SevenNet-l3i5 (machine-learned potential) run on rhombohedral Sb2Se3 (space group #166), neutral Se on the Sb site (Se_Sb), Se-rich limit, 35-atom supercell (remark: doubtful: it includes the strain energy of another functional's geometry) finished: E_f = 0.50 eV
PET-OMat-S (machine-learned potential) run on rhombohedral Pb2CGe (space group #160) finished: cell volume per atom = 26.1 Å3/atom
GGA-PBEsol run on rhombohedral AlInZnO4 (space group #160), neutral Al vacancy (V_Al), 49-atom host supercell, chemical potentials taken from the elemental phases (remark: doubtful: it includes the strain energy of another functional's geometry) finished: E_f = 11.00 eV
PW91 run on Pt (space group Fm-3m), neutral H interstitial, 27-atom cell (remark: doubtful) finished: DOS within ~0.4 eV of EF = 1.430 states/eV per atom
DFT-LDA run on CdI2-type PtO2, 2D form, 2 monolayers finished: electron affinity = 6.01 eV
rSCAN run on GaIn2Sb3Te9, 2D form (remark: doubtful) finished: electron affinity = 5.05 eV
GGA-PBE run on tetragonal Ga4InAs4P (space group #82) finished: hole eff. mass (directional harmonic avg.) = 0.093 m_0
DFT-LDA run on tetragonal CuCl (space group #138), 2D form, 4 monolayers finished: ionisation energy = 6.09 eV
GGA-PBEsol run on matlockite-type SrFBr (space group P4/nmm), (100) surface, 6.3 Å film finished: average nearest-neighbour interatomic distance = 2.653 Å, geometric slab thickness excluding atomic radii = 4.348 Å, shortest interatomic distance = 2.345 Å
GGA-PBEsol run on Ru(0001) surface, d_slab = 4.2 Å finished: workfunction = 5.15 eV [measured: work function = 5.52 eV (single crystal, (0001) face, photoemission)]
SevenNet-l3i5 (machine-learned potential) run on monoclinic Ti2Zr4HfN7 (space group #8) finished: GH = 126.5 GPa, polycrystalline Young's modulus (Hill) = 323.5 GPa, Poisson's ratio νH in the Hill approximation = 0.279
PET-OMat-S (machine-learned potential) run on orthorhombic VWO4 (space group #65) (remark: doubtful: it relaxed to a cell whose proportions differ from the given one's by over 8%) finished: lowest ω_opt(Γ) (< 0 if imaginary) = 153.6 cm⁻¹